Simulation summary

| compound | case | functional | remark | surface energy (mean of both faces, relative to the crystal and free H2O at 0 K) [J/m2] | energy relative to the bulk monoclinic (P21/c) phase and free H2O at 0 K [meV per cation] | energy of the crystal that it was cut from relative to the bulk monoclinic (P21/c) phase [meV per cation] |
|---|---|---|---|---|---|---|
| polar o-phase (Pca21) ZrO₂ (011) film with 8 layers of metal ions and vacuum on both sides | polar axis along c, 3 H₂O adsorbed on each surface and 1 H⁺ transferred from the positive to the negative surface per 38 Å² cell | LDA on r2SCAN+rVV10 geometries | not checked against measurements | -0.48 | -103.1 | 40.1 |